Simulation summary

formula; symmetry; system; observed; functional; remark; result
bcc Cu; -; (211) surface plane; Cu (phase not stated): work function 4.65 eV (polycrystal or average over low-index faces); r2SCAN; -; workfunction 4.66 eV
2D heterostructure arsenene/Bi2Te2Se; -; -; -; r²SCAN+rVV10; -; "interlayer binding energy 13.1 meV/Å^2; d_interlayer 3.63 Å; potential step due to the interface dipole -0.00760 eV"
Y12Mn5C15; P-62m; -; -; r2SCAN; -; "maximum local magnetic moment 1.75 μ_B; saturation magnetisation μ_0M_s 0.06 T; magnitude of the spin polarization at the Fermi level 31 %; energy advantage of parallel spin alignment over the best alternative arrangement 11 meV per magnetic atom"
HgF2(100) [Fm-3m]/BN(100) [F-43m] heterointerface; -; -; -; r²SCAN+rVV10 with HSE06 band edges; -; "valence band discontinuity ΔEv (positive if higher in HgF2) -0.121 eV; conduction band discontinuity ΔEc (positive if higher in HgF2) -3.43 eV"
Fm-3m Li2O(111) on Fd-3m Si(100); -; -; -; r²SCAN+rVV10; -; "minimum atom–atom distance between film and substrate 1.71 Å; interface dipole potential step ΔV -3.96 eV"
BaMg2Sb2(0001) [P-3m1] with a Re(0001) [P63/mmc] overlayer; -; -; -; r²SCAN+rVV10; -; "minimum atom–atom distance between film and substrate 2.79 Å; interface dipole potential step ΔV 1.93 eV"
GeS(001) [Pnma]/MgSiN2(010) [Pna21] heterointerface; -; -; -; r²SCAN+rVV10 with HSE06 band edges; -; "valence band discontinuity ΔEv (positive if higher in GeS) 1.66 eV; conduction band discontinuity ΔEc (positive if higher in GeS) -2.24 eV"
Cmcm YSi(001) on Pmc21 AlGaN2(010) [wurtzite (10-10)]; -; -; -; r²SCAN+rVV10 with HSE06 band edges; this method failed a lab check: a barrier's change between two metals on one substrate; "n-type Schottky barrier 1.82 eV; p-type Schottky barrier 2.57 eV"
In0.5Al0.125Ga0.375P/In0.5Al0.375Ga0.125P heterojunction grown on GaAs(001); -; -; -; HSE06+SOC; -; "conduction band discontinuity ΔEc (positive if higher in In0.5Al0.375Ga0.125P) 0.00981 eV; valence band discontinuity ΔEv (positive if higher in In0.5Al0.125Ga0.375P) 0.101 eV; calculated band gap Eg of In0.5Al0.125Ga0.375P 2.06 eV; calculated band gap Eg of In0.5Al0.375Ga0.125P 2.17 eV"
Mo0.75W0.25Se2 on WSeS; -; -; -; HSE06 with r²SCAN's spin-orbit shift; -; "calculated band gap Eg of WSeS 1.90 eV; calculated band gap Eg of Mo0.75W0.25Se2 1.78 eV"
CuSe2(010) [Pnnm]/Cu2GeS3(010) [Cc] stack; -; -; -; r²SCAN+rVV10 with HSE06 band edges; this method failed a lab check: a barrier's change between two metals on one substrate; "n-type Schottky barrier 0.662 eV; p-type Schottky barrier 0.568 eV"
BeSiN2(010) [Pna21] with a HfGeO4(001) [I41/a] overlayer; -; -; -; r²SCAN+rVV10; -; "interfacial work of separation 3.06 J/m^2; minimum atom–atom distance between film and substrate 1.61 Å; interface dipole potential step ΔV 0.564 eV"